We ran RPBE on diffusion of the interstitial B along the Σ11 (113)[1-10] symmetric tilt grain boundary in fluorite NiSi2 (remark: not checked against measurements; some host atoms leave their sites in the lowest form) and found that its segregation energy relative to the same defect in bulk NiSi2 (negative = favourable) is -2.65 eV.